{"formula": "GaN", "case": "zinc on the gallium site neighboring zinc on the gallium site, charge -1, spin 1/2, about Cs symmetry, nucleus: Ga with 4 N at 1.92 to 1.96 Å, 3.69 Å from the atom with the most spin, mean of 2 alike", "xc": "HSE", "remark": "the isotropic part lacks core polarization", "⁶⁹Ga principal hyperfine coupling constant (smallest in magnitude) [MHz]": -17.6, "intermediate-magnitude principal value of the ⁶⁹Ga hyperfine tensor [MHz]": -18.6, "⁶⁹Ga principal hyperfine coupling constant (largest in magnitude) [MHz]": -19.0}
{"formula": "β-Ga2O3", "sg": "C2/m", "case": "Cl on O's site next to Li on Ga's site, charge 0, spin 1/2, on the Ga site with 4 O at a mean 1.84 Å and the O site with 3 Ga at a mean 1.91 Å, about C1 symmetry, nucleus: Ga with 4 O at 1.82 to 1.89 Å, 1.89 Å from the atom with the most spin", "xc": "HSE", "remark": "the isotropic part lacks core polarization", "⁶⁹Ga principal hyperfine coupling constant (smallest in magnitude) [MHz]": -73.9, "intermediate-magnitude principal value of the ⁶⁹Ga hyperfine tensor [MHz]": -77.1, "⁶⁹Ga principal hyperfine coupling constant (largest in magnitude) [MHz]": -78.9}
{"formula": "GaAs", "case": "palladium on the gallium site, charge -1, spin 1, about C3v symmetry, nucleus: Ga with 4 As at 2.45 to 2.47 Å, 3.95 Å from the atom with the most spin, mean of 6 alike", "xc": "HSE", "remark": "the ground state is unsure; sensitive to the k-mesh; the isotropic part lacks core polarization", "⁶⁹Ga principal hyperfine coupling constant (smallest in magnitude) [MHz]": 18.5, "intermediate-magnitude principal value of the ⁶⁹Ga hyperfine tensor [MHz]": 19.5, "⁶⁹Ga principal hyperfine coupling constant (largest in magnitude) [MHz]": 27.4}
{"formula": "GaP", "case": "sulfur on the phosphorus site neighboring a gallium-site vacancy, charge 0, spin 1, about C3v symmetry, nucleus: Ga with 4 P at 2.36 to 2.37 Å, 4.63 Å from the atom with the most spin, mean of 3 alike", "xc": "HSE", "remark": "the isotropic part lacks core polarization", "⁶⁹Ga principal hyperfine coupling constant (smallest in magnitude) [MHz]": -4.81, "intermediate-magnitude principal value of the ⁶⁹Ga hyperfine tensor [MHz]": -4.98, "⁶⁹Ga principal hyperfine coupling constant (largest in magnitude) [MHz]": -5.29}